Computed values

* CsNaSnF6 [P312]: r²SCAN field gradient Vzz (Cs) -6.44 ×10²¹ V/m², field gradient's asymmetry (Cs) 0.00, quadrupole coupling size (Cs) 0.534 MHz, highest NQR line (Cs) 0.114 MHz, field gradient Vzz (Na) 0.58 ×10²¹ V/m², field gradient's asymmetry (Na) 0.00
* SrIrGe [P4/nmm]: r2SCAN+rVV10 interband ε2 (3 eV) 7.3, interband ε2 (5 eV) 5.0